First-principles data

Calculations on F at the Σ3 (112)[1-10] symmetric tilt grain boundary in fcc Ir (substituting for Ir, 1.38 solute atoms per nm²) with LAK + Landauer transport (remark: the same calculation in r2SCAN missed its lab check on pure metals' clean boundaries; may not be converged) yield a ΔγGB (specific resistance change from the clean GB) of 0.071 fΩ m², a Sharvin-corrected specific resistance of 0.675 fΩ m², an average electron reflection coefficient of 56.9 % and an areal Landauer conductance of 0.8439 ×10¹⁵ S/m².
With r2SCAN + Landauer transport, we obtain for Cl impurity at the bcc W Σ9 (114)[1-10] symmetric tilt GB (interstitial, 2.35 solute atoms/nm²) (remark: this method missed its lab check on pure metals' clean boundaries; may not be converged) a ΔγGB (specific resistance change from the clean GB) of 0.4 fΩ m², a Sharvin-corrected specific resistance of 1.73 fΩ m², an average electron reflection coefficient of 60.0 % and an areal Landauer conductance of 0.3475 ×10¹⁵ S/m².
Calculations on Co substituting for Al at the Σ9 (221)[1-10] symmetric tilt grain boundary in CsCl-type RuAl (1.25 solute atoms per nm²) with LDA + Landauer transport (remark: the same calculation in r2SCAN missed its lab check on pure metals' clean boundaries; what a magnetic solute adds depends strongly on the functional; the functionals differ on the solute's moment; may not be converged) yield a ΔγGB (specific resistance change from the clean GB) of 0.196 fΩ m², a Sharvin-corrected specific resistance of 1.01 fΩ m², an average electron reflection coefficient of 58.2 % and an areal Landauer conductance of 0.5754 ×10¹⁵ S/m².